| Formula | Symmetry | System | Functional | Remark | Result |
|---|---|---|---|---|---|
| HfWO<sub>5</sub> | I4mm, #107 | - | r2SCAN | - | formation energy -2.74 eV/atom |
| KNaSbNbO<sub>6</sub> | F-43m, #216 | (110)-plane biaxial strain: +3%, cell clamped out of plane | PBE | - | static dielectric constant 79.7 |
| InTe | - | sheet | PBEsol+D3(BJ) | - | electron affinity 3.73 eV |
| SrNaInHg | P4/nmm, #129 | - | rev-vdW-DF2 | - | volume 29.4 Å³/atom |
| LiBiZr<sub>2</sub>O<sub>6</sub> | P4/mmm, #123 | - | SevenNet-l3i5 (machine-learned potential) | - | volume 14.2 Å³/atom |
| SnPbSSe | - | isolated sheet, both in-plane lattice constants changed by +2.25% | LDA | - | hole mass (harmonic mean over directions) 0.198 m_e; energy relative to the unstrained cell 10.82 meV/atom; mean in-plane stress, positive in tension 1.788 N/m |
| NbMo<sub>3</sub>Se<sub>4</sub>Te<sub>4</sub> | P3m1, #156 | - | LDA | doubtful | density of states within about 0.4 eV of the Fermi level 0.286 states/eV per atom |
| GaIn3O6 | Cm | - | HSE06@PBE | - | calculated smallest direct gap 2.464 eV |